crystal; space group; system; theory; remark; result
second transition state in the aqueous cleavage of the Si-O bond of Si(OH)2F-OSiH3 (a cluster model of SiO2) by two HF; -; "3 further explicit waters, etchant at 1 mol/L, its parts already together, associative path; at this point: 2 H transfers"; B3LYP-D4/C-PCM; -; "Si–O distance to the leaving group 1.659 Å; unsigned wavenumber of the imaginary mode 338 cm-1"
the Σ51 (117)[1-10] symmetric tilt grain boundary in CsCl-type IrAl; -; -; PBEsol + Landauer transport; the same calculation in r2SCAN missed its lab check on pure metals' clean boundaries; "resistance-area product 4.74 fΩ m²; mean electron reflectance 61.5 %; ballistic Landauer conductance per unit area 0.1297 ×10¹⁵ S/m²"
CH3N(CH2)CH2* → CH3N(CH)CH2* + H* on the Al-terminated RuAl(100) surface; -; -; harmonic transition-state theory on r2SCAN+rVV10//rev-vdW-DF2; the same calculation in rev-vdW-DF2 missed its lab check on barriers; "log10 of the forward rate constant in s⁻¹ at 200 °C 1.2; log10 of the forward rate constant in s⁻¹ at 300 °C 3.4; log10 of the forward rate constant in s⁻¹ at 400 °C 5.0; 300 °C reverse rate constant per site at unit coverages, log10(k/s⁻¹) 8.3"
gas-phase dissociative ionization e⁻ + Si(NMe2)(OH) → Si(NMe2) + OH⁺ + 2 e⁻; -; -; CCSD(T)//ωB97X-D3(BJ); not checked against measurements; Eth (thermochemical, 0 K) 18.06 eV
amorphous Al2O3 surface with an F coverage of 7.2 nm⁻²; -; reaction Al* + 3 F* + H(Me2amd)(g) → Al vacancy + AlF2(Me2amd)(g) + HF(g) (Me2amd = N,N'-dimethylacetamidinate) at a top Al atom (originally bonded to 2 O and 2 F), surface area of 1.11 nm² per cell; r2SCAN+rVV10; "this method missed its lab check on which materials etch; one patch of a glass that a learned potential made; the surface is metastable, as it has a lower form"; energy of the overall reaction per atom removed 2.91 eV
amorphous phase of In-Ga-Zn-O with 3:1:2 cation stoichiometry; -; "O atom (neighbours Zn at 2.02 Å (which has 4 O), In at 2.15 Å (5 O), In at 2.17 Å (6 O), Zn at 2.23 Å (5 O); 3.23 Å from the defect) at an O vacancy holding one H (charge +1; as H on metal; the missing O was bonded to 2 In and 2 Zn; nearest metals Zn at 1.8 Å, In at 2.1 Å, In at 2.5 Å, Zn at 2.6 Å and In at 3.1 Å)"; LAK ΔSCF on r2SCAN geometries; "not checked against measurements; a learned potential made the glass; without the cell's charged background, about 0.2 eV higher per unit of positive charge"; O 1s core-level shift (CLS) from the mean O binding energy in the pristine film -0.14 eV
S impurity at the bcc Mo Σ7 (321)[-111] symmetric tilt GB; -; replacing molybdenum 1.8 Å from the grain-boundary plane, one solute atom for every 0.93 nm²; r2SCAN; this method missed its lab check; dopant or impurity segregation energy, bulk Mo substitutional site as zero (negative if trapped) -1.81 eV
H interstitial near the nitrided SiO2/4H-SiC interface on the polar faces; -; 2.1 Å into the 4H-SiC from interface 2, the C face, (000-1), of 4H-SiC against nitrided SiO2, bonded to 1 C at charge +1, bonded to 1 C at charge -1; r2SCAN; "one site in one model; shallow levels aren't counted"; "thermodynamically stable charge state with EF at the 4H-SiC valence band maximum 1 e; stable defect charge in the n-type limit (EF = E_CBM) of 4H-SiC -1 e"
H-covered AlN(0001) with a 2×2 N-adatom reconstruction; -; "reaction In(CH3)3(g) + H* → In(CH3)2* + CH4(g) (exchange with a surface group; the molecule's C atom bonds to the surface group's H atom, and the rest of the molecule stays on the surface) at a surface N adatom, A = 1.00 nm² per surface cell"; r2SCAN+rVV10; -; "d(C–H) at the TS (bond formed) 1.45 Å; d(In–C) at the TS (bond cleaved) 2.46 Å; d(N–H) at the TS (bond cleaved) 1.33 Å; lower bound on ν‡ (imaginary mode, absolute value) 1420 cm-1"
bare (0001)-oriented β-Si3N4 surface; -; S atom (bonded to 2 H, and to Si of the surface) of intact adsorbed H2S, coverage 0.67 × 10¹⁴ cm⁻²; r2SCAN ΔSCF on r2SCAN+rVV10 geometries; "its lab check passed, but had no case like this; the surface is metastable, as it has a lower form; at best metastable, as a reacted form is lower"; S 2p3/2 XPS peak position on a binding-energy scale zeroed at the adsorbate-free surface's vacuum level and calibrated with one measured line 170.93 eV
SiH3(NMe2) adsorbed on bare monoclinic HfO2(-111); -; coverage 0.76 per nm², intact; rev-vdW-DF2//r2SCAN+rVV10; not checked against measurements; adsorption energy (negative if bound) -1.45 eV
bare Cu(111) surface versus a methylated amorphous SiO2 surface used to model SiOCH, with 2.8 Si-CH3 and 1.4 OH per nm²; -; "initial uptake of bis(ethylcyclopentadienyl)ruthenium after the inhibitor acetic acid (100 Pa; a layer with a one-molecule gap in each cell wherever it stays, which leaves SiOCH with none), P_prec = 10 Pa"; transition-state theory on r2SCAN+rVV10 (no better than guessing on published processes); "this method missed its lab check on sticking probabilities; first steps on ideal surfaces, not a film's selectivity; one patch of a glass that a learned potential made; the limits are for a further step that takes 1 s or no time; the slab may have a lower form; this approach missed its lab check on selectivity; uptake on Cu(111) is rough; uptake on SiOCH may be too high"; "minimum log10 ratio of the uptake rate on Cu(111) to that on SiOCH at 150 °C 3.7; log10(uptake rate on Cu(111) / uptake rate on SiOCH) at 150 °C, upper limit 7.7"
octafluorocyclobutane adsorbed on α-cristobalite SiO2(101) with 2.4 OSiMe3 and 2.4 OH per nm²; -; 0.61 intact molecules per nm²; r2SCAN+rVV10; "not checked against measurements; distant slab atoms move, so it may depend on the cell's size; one of several forms of this termination"; adsorption energy (negative if bound) -0.35 eV
cyclo[CH(SiH3)CHCHCHCH] in the adsorbed state on the (210) facet of TiSi terminated by silicon (Miller indices for b < c < a); -; -; detailed balance with unit sticking on rev-vdW-DF2; this method missed its lab check on binding energies; "base-10 logarithm of the desorption rate constant in s⁻¹ at 200 °C 0.7; base-10 logarithm of the desorption rate constant in s⁻¹ at 300 °C 3.8; base-10 logarithm of the desorption rate constant in s⁻¹ at 400 °C 6.0"
clean Cu(111); -; "reaction Hf(OtBu)4 → Hf(OtBu)3* + OtBu* (Hf(OtBu)4 = tetrakis(tert-butoxo)hafnium) at a full inhibitor layer of ethanol (bound by EtOH → C2H5O* + ½ H2; 4.7 per nm²), A = 1.48 nm² per cell"; r2SCAN+rVV10; "not checked against measurements; the inhibitors move aside, over an unknown barrier"; "transition-state energy referenced to the reactants at infinite separation 2.30 eV; activation energy from the adsorbed state 3.22 eV; transition-state destabilization by the inhibitor (positive if raised), inhibited minus uninhibited surface at their respective best sites 3.33 eV; ΔE_rxn (separated reactants → adsorbed products) 1.97 eV"
reaction MoBr4* + SiCl3* → MoBr3* + SiBrCl3* on Mo/Si-terminated tetragonal MoSi2(110); -; -; harmonic transition-state theory on rev-vdW-DF2; "this method missed its lab check on barriers; close to its periodic image, so may depend on the cell's size; a much lower path may exist"; "log10 of the forward rate constant in s⁻¹ at 200 °C, per site at unit coverages -2.9; log10 of the forward rate constant in s⁻¹ at 300 °C, per site at unit coverages -0.2; log10 of the forward rate constant in s⁻¹ at 400 °C, per site at unit coverages 1.7; 300 °C reverse rate constant per site at unit coverages, log10(k/s⁻¹) 6.4"
the reaction acac* + HCOOH* → Hacac* + HCOO* on Ru(0001); -; Hacac: acetylacetone (enol), acac: acetylacetonate; harmonic transition-state theory on optB88-vdW//rev-vdW-DF2; the same calculation in rev-vdW-DF2 missed its lab check on barriers; "log10 of the forward rate constant in s⁻¹ at 200 °C, per site at unit coverages 12.7; log10 of the forward rate constant in s⁻¹ at 300 °C, per site at unit coverages 12.6; log10 of the forward rate constant in s⁻¹ at 400 °C, per site at unit coverages 12.6; 300 °C reverse rate constant per site at unit coverages, log10(k/s⁻¹) 8.8"
clean W(110); -; "reaction Mo(CO)6 → Mo(CO)5* + CO* at a full inhibitor layer of butyl(dimethylamino)dimethylsilane (bound by SiMe2(nBu)(NMe2) → SiC8H20N* + ½ H2; 2.0 per nm²), less one molecule per cell,, 1.48 nm² surface unit cell, gas-phase pressure of 10 Pa"; transition-state theory on optB88-vdW//r2SCAN+rVV10; "not checked against measurements; from a constrained structure, not a true saddle; with estimated vibrations"; "log10(k_−1/s⁻¹) for the reverse step at 250 °C 10.9; log10 of the fraction of impinging molecules that react at 250 °C 0.0"
amorphous In-Zn mixed oxide with a molar In-to-Zn ratio of 1:5; -; "Zn atom (bonded to 4 O; 2.66 Å from the defect) at interstitial H (charge +1; as a hydroxyl; nearest metals Zn at 2.4 Å, Zn at 2.5 Å, Zn at 2.5 Å, Zn at 2.6 Å and Zn at 2.7 Å)"; HSE06 on r2SCAN geometries; "such values missed their lab check; a learned potential made the glass; includes a lasting rearrangement of the glass"; ⁶⁷Zn quadrupolar coupling constant C_Q 28.5 MHz
4H-SiC(0001), with one H on each top Si atom; -; etch step (*C)3SiH + F(g) → (*C)3Si• + HF(g) (F• taking H), 0.98 nm² cell; RPBE//r2SCAN+rVV10; "r2SCAN+rVV10 missed its lab check on barriers; a lower path may exist; no saddle was found; on the hexagonally stacked one of this polytype's two terraces; semilocal DFT tends to lower or remove radicals' barriers"; largest forward energy span between any two states of the reaction profile, including desorption 0.07 eV
extra indium atom in a bond-switched, ordinary-density glassy SiO2 model; -; q = +1 e, Fermi level in mid-gap, arithmetic mean over the global-minimum sites of the cells; PBEsol on r2SCAN geometries; "not checked against measurements; the glass is a bond-switching model"; "E_sol vs. bulk In 0.57 eV; solution energy referenced to the isolated In atom -2.15 eV"
reaction Ti(N(CH3)2)(NH3)* → Ti(HN(CH3)2)(NH2)* on N/Ti-terminated TiN(100); -; -; harmonic transition-state theory on optB88-vdW//rev-vdW-DF2; the same calculation in rev-vdW-DF2 missed its lab check on barriers; "log10 of the forward rate constant in s⁻¹ at 200 °C 2.2; log10 of the forward rate constant in s⁻¹ at 300 °C 4.2; log10 of the forward rate constant in s⁻¹ at 400 °C 5.6; log10(k_rev/s⁻¹) at 300 °C 3.8"
isolated system of one neutral argon atom and one neutral gold atom; -; lowest state found, impact parameter b = 0, vs. Ecm; scalar-relativistic ωB97M-V; not checked against measurements; "minimum approach distance at an energy of 1000 eV 0.619 Å; minimum approach distance at an energy of 3000 eV 0.4353 Å"
Si-Si bond cleavage in Si(SiH3)2(OH)-SiH3 (a cluster model of silicon) by F⁻ in aqueous solution; -; 6 additional explicit H₂O, etchant at 1 mol L⁻¹, associative reaction path; ωB97M-V/SMD//B3LYP-D4; "this method missed its lab check; rough, as its top isn't a saddle"; "gas-phase electronic contribution to ΔG‡ at 25 °C -21.0 kJ/mol; solvation part of ΔG_act (continuum model, T = 25 °C) 29.0 kJ/mol; ZPE correction to the activation free energy at 25 °C -0.1 kJ/mol; thermal enthalpy contribution to the Gibbs free energy of activation at 25 °C 1.7 kJ/mol; entropic component of the activation free energy (−TΔS, 25 °C) 50.0 kJ/mol"
hexagonal Co; No. 194; cleavage through a sheet of Te on Co sites in the (0001) plane, tellurium sheet concentration 4.78/nm², equivalent to 1 in every 4 primitive planar cells, neutral supercell, split at an interlayer distance of 1.98 Å; RPBE on rescaled PBEsol geometries; not checked against measurements; relaxed W_sep (total for the two surfaces) 1.846 J m⁻²
CF3 on the bare p(2×2)-reconstructed Ge(100) surface with buckled dimers; -; 0.78 intact molecules per nm²; r2SCAN+rVV10; -; "Q_Bader(adsorbate), net -0.48 e; adsorbate-induced shift of the vacuum level 0.32 eV; absolute value of the Hirshfeld magnetic moment on the adsorbate 0.00 μ_B"
wurtzite AlN with 25% Be and 25% Si on the cation sublattice; -; stress-free, Al24Be12Si12N48 SQS supercell, one configuration; PBEsol; -; "static dielectric constant in the c-plane, strain-clamped 9.36; static dielectric tensor component ε33 at fixed strain 10.63"
amorphous In-Ga mixed oxide with a molar In-to-Ga ratio of 1:2; -; "In atom (with a share of the trapped electrons; neighbours O at 2.02, 2.12 and 2.19 Å; nearest metal Ga at 2.54 Å; 2.08 Å from the defect) at an O vacancy (charge 0; the missing O was bonded to 1 In and 2 Ga; nearest metals Ga at 1.4 Å, Ga at 2.0 Å, In at 2.1 Å, Ga at 3.4 Å and Ga at 3.4 Å)"; LAK ΔSCF on r2SCAN geometries; "not checked against measurements; a learned potential made the glass"; In 3d core-level shift (CLS) from the mean In binding energy in the pristine film -0.38 eV
an O vacancy in amorphous In-Zn oxide (In:Zn = 5:1); -; 174-atom sample no. 4, Fermi level at the conduction band minimum, against ½O2; r2SCAN; "a learned potential made the glass; not checked against measurements; corrected for the glass's own relaxation"; formation plus migration energy for long-range diffusion, from the lowest-energy site, charge state +2 2.29 eV
gaseous ZnCl(OSiH3); -; name: chloro(siloxo)zinc; ωB97M-V//ωB97X-D3(BJ); -; "energy of the relaxed cation relative to the cation at the neutral geometry -0.46 eV; ΔE_relax (anion, neutral geometry → anion geometry) -0.88 eV"
gas-phase negative ion formation via e⁻ + SnH3(NCO) → SnH2(NCO) + H⁻; -; -; CCSD(T)//ωB97X-D3(BJ); not checked against measurements; Eth (thermochemical, 0 K) 2.46 eV
interstitial molecular O2 in amorphous gallium zinc oxide (Ga:Zn = 1:5); -; averaged over sites adjacent to voids, EF at the CBM, relative to O2 gas; HSE06 (relaxed in HSE06); "a learned potential made the glass; not checked against measurements, and a related check on crystals missed; without dispersion"; "E^f (q = 0) 0.85 eV; E^f (q = -1) -0.11 eV; E^f (q = -2) -0.80 eV"